Q: What does r2SCAN give for VB (vanadium monoboride) (space group Pnma)?
A: The min. optical phonon freq. at Γ (imag. as negative) is 272.5 1/cm.